Computed values

## W adatom on free-standing 1L 1H-MoSe₂ with one top-face Se atom exchanged for O, initial adsorption site, atom arriving from below
r2SCAN+rVV10 results
remark: this method missed its lab check
height above the mid-plane of the sheet: -3.16 Å

## RuAl (Pm-3m), in shear on (112) along [-1-11], other stresses relaxed
r2SCAN results
remark: past the first instability in r2SCAN
stored elastic energy under 24.5% shear deformation: 215.8 meV/atom
stored elastic energy under 25.4% shear deformation: 228.7 meV/atom
stored elastic energy under 26.2% shear deformation: 240.8 meV/atom
stored elastic energy under 28% shear deformation: 264.0 meV/atom

## polar orthorhombic Hf₀.₅Zr₀.₅O₂ (space group 29) with cation-site Mg at 6.25% and compensating O vacancies on 3.12% of the O sublattice, film orientation (001), +2% biaxial strain, Hf₁₅Zr₁₅Mg₂O₆₂ simulation cell, one quasi-random structure
r2SCAN+rVV10 results
average volume per cation: 34.39 Å^3
average polar anion displacement relative to the fluorite structure: 0.229 Å
mean of the two in-plane normal stresses (positive in tension): 7.9 GPa

## Al-substituted ZnO (P63mc, Zn-site dopant fraction 1.39%, dopant density 5.9×10²⁰ cm⁻³), periodic neutral impurities, r2SCAN lattice of the undoped host, spin-orbit coupling neglected
LAK on r2SCAN geometries results
remark: not checked against measurements
VBM energy of the doped crystal relative to the pristine VBM, after alignment at the host cores: -0.028 eV
Bloch spectral weight of the VB edge: 96 %
Al-projected weight of the valence-band edge: 0.0 %
energy shift of the bottom of the conduction band on doping, with the cores of the host atoms lined up: -0.023 eV
unfolded spectral weight of the conduction band minimum: 100 %
Al contribution to the conduction band minimum: 0.5 %

## B_i in amorphous Ru₅₀Ta₅₀, initial guess: largest voids, structure relaxed, mean across sites
r2SCAN results
remark: a learned potential made the glass
Bader effective charge of B at the easiest hop's saddle, positive for electron loss: -0.77 e
Bader atomic volume of B at the saddle point of the lowest-barrier jump: 9.7 Å^3
magnetic moment of B at the saddle point of the jump with the lowest migration barrier: 0.0 Bohr magnetons
nearest-neighbor distance of B at the saddle point of the lowest-barrier hop: 2.05 Å

## Pt (Fm-3m), free-standing 1.25 nm diameter [111] nanowire, 55 atoms per repeat, 300 K, current along the wire
RPBE on rescaled PBEsol geometries results
remark: not checked against measurements
ballistic Landauer conductance: 9.44 G₀
area-normalized ballistic conductance: 0.578 ×10¹⁵ S/m²
ballistic conductance per unit area relative to bulk: 0.291
σ/σ_bulk (same constant τ): 0.110

## Cl in place of one Ru atom 3.9 Å below the stepped Ru(10-15) surface
rev-vdW-DF2 results
remark: this method missed its lab check on pure metals
formation energy of substitutional Cl on the Ru site relative to HCl(g) − 1/2 H₂(g) and Ru(s): 4.19 eV

## amorphous InGaZnO₄ surface with an OH density of 6.9 nm⁻², reaction O-[C3H9Si]* + Ru(EtCp)2 → O-Ru(EtCp)* + [C3H9Si]EtCp (Ru(EtCp)2 = bis(ethylcyclopentadienyl)ruthenium) at a full inhibitor layer of (dimethylamino)trimethylsilane (bound by SiMe3(NMe2) + H* → SiC3H9* + C2H7N; 3.4 per nm²), 1.16 nm² supercell
HSE06-D3(BJ)//r2SCAN+rVV10 results
remark: not checked against measurements; from a constrained structure, not a true saddle; one patch of a glass that a learned potential made; the slab has a lower form
apparent activation energy relative to the separated reactants: 5.92 eV

## dissociation of adsorbed cyclo[CH₂CH₂CH₂CH₂CH₂CH₂CH₂CH] into cyclo[CH₂CH₂CH₂CH₂CH₂CH₂CHCH]* and H* on Ir(211)
optB88-vdW//rev-vdW-DF2 results
remark: not checked against measurements
energy change of the surface reaction, each species adsorbed on its own: -0.78 eV

## bare Co(0001), ordered monolayer of the phosphonic acid C12H27O3P (R-PO(OH)2 → RPO3* + H2, R = dodecyl), 3.17 molecules per nm², 1 per cell
rev-vdW-DF2 results
n(gauche) for the tail bonds: 0 per cell
number of adsorbate–surface bonds averaged over the molecules: 4 per molecule
average O–Co bond length (molecule–surface): 2.01 Å

## diamond cubic Si (Fd-3m), interstitial Cl, net spin 0 μB at charge +1 and 1 μB at charge 0
HSE06 results
remark: depends on the cell's size
mass-weighted lattice relaxation ΔQ between the +1 and 0 charge states: 0.58 amu^½ Å
largest single-atom relaxation between charge states +1 and 0: 0.05 Å

## gas-phase dissociation InMe2(NH2)⁻ → InMe2⁻ + NH2
ωB97M-V//ωB97X-D3(BJ) results
remark: not checked against measurements
dissociation energy (T = 0 K): 2.24 eV

## clean (010) face of orthorhombic NiSi (Pnma, shortest axis b), N atom (in N2; bonded to N, and to Ni of the surface) of reacted N2O (split into N2 (on Ni) and O (on Si)), adsorption density 0.89 nm⁻²
r2SCAN ΔSCF on r2SCAN+rVV10 geometries results
remark: its lab check passed, but had no case like this; the thin slab distorts; the surface is metastable, as it has a lower form; other products may be lower
binding energy Eb of the nitrogen 1s level with respect to the Fermi energy after calibration to one experimental line: 400.49 eV

## HfZrO4 (Pc), La on Hf's site, polar orthorhombic phase, Hf and Zr in alternate (001) planes, charge +2, spin 3/2, about C1 symmetry, nucleus: O with 2 Zr at 2.09 to 2.12 Å, 1 O at 2.25 Å and 1 La at 2.43 Å, 4.38 Å from the atom with the most spin
r2SCAN on HSE06 geometries results
remark: a lower, rearranged state exists; the defect's images may have set the spin's place; in a test radical the isotropic part was over 25% off the all-electron value
a_iso(¹⁷O): -24.9 MHz
anisotropic ¹⁷O hyperfine coupling constant b (A∥ = a + 2b): -21.7 MHz

## dissociative ionization of gaseous GaH₂(OH) to GaH₂⁺ + OH + 2e⁻ by electron impact
PBE0-D3(BJ)//ωB97X-D3(BJ) results
remark: not checked against measurements
thermochemical threshold at 0 K: 11.48 eV

## argutite (germanium dioxide), S substitutional on O
G₀W₀@r2SCAN + r2SCAN relaxation energies results
remark: the host's gap may be too narrow; not converged with the cell's size; not checked against measurements
(2+/+) defect level above the top of the valence band: 1.00 eV
(+/0) defect level above the top of the valence band: 1.46 eV